First-principles data

HSE gives MgHg2CdTe4 (I-42m) a calculated band gap of 1.1 eV. HSE predicts that PbRbAsO4 (#62) has a calculated band gap of 4.9 eV. G0W0 with spin-orbit coupling predicts that Nb2Sb4O11 (#2) has a calculated band gap of 4.1 eV. HSE gives Cs2S3 (#36) a calculated band gap of 2.4 eV. HSE predicts that Na2PtS3 (C2/m) has a calculated band gap of 2.0 eV. HSE predicts that Zr2MnSe4 (#12) has a calculated band gap of 0.0 eV. DD-RSH-CAM with spin-orbit coupling predicts that Lu2CaO4 (#62) has a calculated band gap of 6.8 eV. r2SCAN+U predicts that Al2Mn3O8 (#12) has a calculated band gap of 0.5 eV.